{"formula": "bare Mo(110)", "case": "reaction SiMe3(NHSiMe3) → C6H18NSi2* + H* (by C-H scission; SiMe3(NHSiMe3) = hexamethyldisilazane), 1.12 nm² cell", "xc": "r²SCAN+rVV10", "remark": "this method missed its lab check on barriers", "activation barrier (from the adsorbed state) [eV]": 0.40, "transition-state energy (relative to the separated reactants) [eV]": -0.69}